Calculated properties

Co (P63/mmc), step running along the [-12-10] direction on the (10-10) facet, monolayer-high step on the unreconstructed (30-31) vicinal surface, 11.9 Å wide terraces with closely spaced top two planes, PBEsol minimum-energy edge termination with 8-fold coordinated Co as its least coordinated atom; PBEsol; relaxation-induced lowering of the step energy E_step per repeat unit along the edge 10 meV; total coordination deficit per step period relative to the terraces (r_cut = 2.92 Å) 1; period along the step edge 2.45 Å; ledge height 2.13 Å